First-principles data

- Tb₂ReC₂ (Pnma, no. 62): r2SCAN minimum over directions of the r2SCAN phonon-limited resistivity ρ at 300 K 40.88 μΩ-cm
- YCuSi₂ (Cmcm, no. 63): r2SCAN minimum over directions of the r2SCAN phonon-limited resistivity ρ at 300 K 17.24 μΩ-cm, resistivity anisotropy ρ_max/ρ_min (r2SCAN) 1.30, Ziman resistivity ρe-ph at T = 77 K (r²SCAN) 2.49 μΩ-cm, r2SCAN phonon-limited TCR at 300 K 0.390 % per K, Drude mean free time of electrons at 300 K from the r2SCAN functional 17.2 fs, ħω_p (r²SCAN) 3.78 eV
- ordered Hf₀.₅Ti₀.₅B₂ (Immm, no. 71): r2SCAN minimum over directions of the r2SCAN phonon-limited resistivity ρ at 300 K 5.66 μΩ-cm, resistivity anisotropy ρ_max/ρ_min (r2SCAN) 1.22, Ziman resistivity ρe-ph at T = 77 K (r²SCAN) 0.29 μΩ-cm, r2SCAN phonon-limited TCR at 300 K 0.513 % per K, Drude mean free time of electrons at 300 K from the r2SCAN functional 47.3 fs, ħω_p (r²SCAN) 4.14 eV
- La₃S₄ (I4̄3d, no. 220): r2SCAN minimum over directions of the r2SCAN phonon-limited resistivity ρ at 300 K 359.55 μΩ-cm, resistivity anisotropy ρ_max/ρ_min (r2SCAN) 1.00, Ziman resistivity ρe-ph at T = 77 K (r²SCAN) 67.98 μΩ-cm, r2SCAN phonon-limited TCR at 300 K 0.352 % per K, Drude mean free time of electrons at 300 K from the r2SCAN functional 3.1 fs, ħω_p (r²SCAN) 2.10 eV